vdW-DF2 run on MgCp2 adsorbed on bare θ-TaN(0001), ending in Ta, molecular adsorbate, areal density 1.12 nm⁻² (remark: partly dissociated, with a bond stretched by over 18%; the surface is metastable, as it has a lower form; at best metastable, as a reacted form is lower in r2SCAN+rVV10) finished: minimum C-Ta distance between adsorbate C and surface Ta = 2.15 Å